DFT results

[SevenNet-0+D3(BJ) (machine-learned potential)] monoclinic Bi1 In2 S2 Sb1 (No. 8), under uniaxial strain of -2% in the [010] direction (remark: without LO-TO splitting): highest zone-center phonon frequency = 255 cm-1
[MS1] orthorhombic Ni4 Si1 Y1 (No. 65): volume = 13.3 Å³/atom
[rVV10] rhombohedral In1 N1 V2 (No. 166): density of states within about 0.2 eV of the Fermi level = 1.008 states/eV per atom, mean Fermi velocity = 2.822 10⁵ m/s
[PBEsol] monoclinic Al3 Pt1 Ru2 (No. 10): volume = 13.4 Å³/atom